[HSE06] Sr2HfSiO6 [Fm-3m, no. 225]: theoretical min. direct gap = 5.99 eV
[self-consistent phonons (a learned potential corrected by r2SCAN+rVV10, on DFT's structure as the potential relaxed it when warm)] CsAl3F10 [Immm, no. 71], temperature: 300: anharmonicity measure σ^A at room temperature without zero-point motion (SCPH, r2SCAN-corrected potential) = 0.21
[HSE06] CaScO2(NO2) [Cmm2]: total magnetic moment per atom = 0.00 μB per atom
[PBE] FeNiSi2 [R3]: V/N = 11.1 Å³/atom
[r2SCAN+rVV10] Rb2PdS6 [I4/m, no. 87]: total magnetic moment per atom = 0.00 μB per atom
[PBE] LiZnSb [F-43m, no. 216]: theoretical min. direct gap = 0.57 eV
[r2SCAN] TaNiP [Pnma, no. 62]: shear modulus μ = 105 GPa, Young's modulus E = 276 GPa
[r2SCAN] Cs3Au3Sb2 [Cmme, no. 67]: total magnetic moment per atom = 0.00 μB per atom
[r2SCAN+rVV10] RbTlSe [P3m1, no. 156]: shear modulus μ = 7 GPa, Young's modulus E = 20 GPa
[PBE] SmZrF7 [P21] (remark: 4f levels left out): theoretical min. direct gap = 6.12 eV
[r2SCAN] Sr6Ni2O9 [I4/m]: mass density = 5.04 g/cm³, energy above the convex hull of competing phases = 72 meV per atom, cohesive energy per atom = 5.09 eV atom⁻¹
[HSE06] Li2ZrTeO6 [R3]: theoretical min. direct gap = 5.27 eV
[r2SCAN] Cs2InGaTe4 [I-42m, no. 121]: E_form = -0.89 eV atom⁻¹
[r2SCAN] Cs2AuInF6 [Fm-3m, no. 225]: total magnetic moment per atom = 0.00 μB per atom
[HSE06] AgIr(PO4)2 [P-1]: theoretical bandgap energy = 1.27 eV
[HSE06] LiBF4 [Cmcm, no. 63]: theoretical bandgap energy = 11.33 eV
[a study of an altermagnet's splitting in HSE06 (with PBE+U's k-mesh correction)] MgMnO2 [C2/c]: mean altermagnetic spin-splitting energy calculated with the HSE06 hybrid functional = 0.052 eV
[HSE06] K2Zn3Te4 [P42/nnm]: theoretical min. direct gap = 2.21 eV
[GW (G0W0@HSE06)] K4Ca2As2Te [I4/mmm, no. 139], start: HSE06: theoretical bandgap energy = 2.75 eV
[r2SCAN] Li4TiO4 [Cmcm]: total magnetic moment per atom = 0.00 μB per atom
[PBE] Ta3Co [Pnma]: theoretical bandgap energy = 0.00 eV
[r2SCAN] RbLu2Cl6 [Fm-3m, no. 225]: E_form = -2.29 eV atom⁻¹
[r2SCAN] Eu2Lu4Al5 [I4/mmm, no. 139]: mass density = 7.20 g/cm³, energy above the convex hull of competing phases = 36 meV per atom, cohesive energy per atom = 3.96 eV atom⁻¹, DOS at E_F = 0.46 per eV per atom
[r2SCAN] Ba4Cu2InVO10 [Fmm2, no. 42]: V/N = 15.1 Å³/atom